r2SCAN gives Rb2RuF6 (P-3m1) a largest local spin moment inside an integration sphere of 1.18 μ_B.
r²SCAN+rVV10 gives C10H14Cl2CoN2O2 (P-1, triclinic) a largest local spin moment inside an integration sphere of 2.57 μ_B.